Simulation summary

formula; symmetry; case; method; remark; dipolar hyperfine constant T(¹⁸³W) (A∥ = A_iso + 2T) [MHz]
monoclinic HfO2; P21/c; Mg on Hf's site next to W on Hf's site, charge -2, spin 1, about C1 symmetry, nucleus: W with 7 O at 1.96 to 2.22 Å, part of the defect and with the most spin; PBEsol on HSE06 geometries; "transition-metal guests' couplings missed their lab check; the orbital term is left out, and may be large; the isotropic part lacks core polarization"; 10.2
wurtzite AlN; -; W(Al) defect, charge +1, spin 1, about C3v symmetry, nucleus: W with 5 N at 1.97 to 2.72 Å, part of the defect and with the most spin; DD-PBE0 on HSE06 geometries; "transition-metal guests' couplings missed their lab check; the orbital term is left out, and may be large; the isotropic part lacks core polarization"; 10.8